First-principles data

[CCSD(T)//ωB97X-D3(BJ)] gaseous PCl, name: phosphorus monochloride (remark: not checked against measurements): VIE = 9.30 eV, ionization energy (adiabatic) = 9.18 eV, vertical EA = 0.97 eV, EA (adiabatic) = 1.14 eV, E(neutral) − E(anion) at the anion's equilibrium geometry = 1.25 eV
[PBE0-D3(BJ)//ωB97X-D3(BJ)] gaseous SMe, name: methanethiyl radical (remark: not checked against measurements): VIE = 9.18 eV, vertical EA = 1.66 eV, E(neutral) − E(anion) at the anion's equilibrium geometry = 1.73 eV
[B2GP-PLYP-D3(BJ)//ωB97X-D3(BJ)] gaseous RuH2(PF3)3, name: dihydridotris(trifluorophosphine)ruthenium (remark: not checked against measurements): VIE = 9.96 eV, adiabatic IE with rearrangement upon ionization = 8.23 eV, vertical EA = 1.73 eV, EA (adiabatic) = 2.40 eV, E(neutral) − E(anion) at the anion's equilibrium geometry = 3.29 eV
[r²SCAN-D4//ωB97X-D3(BJ)] gaseous AsF4, name: arsenic tetrafluoride (remark: not checked against measurements): VIE = 11.56 eV, ionization energy (adiabatic) = 9.62 eV, vertical EA = 2.95 eV, EA (adiabatic) = 4.19 eV, E(neutral) − E(anion) at the anion's equilibrium geometry = 4.95 eV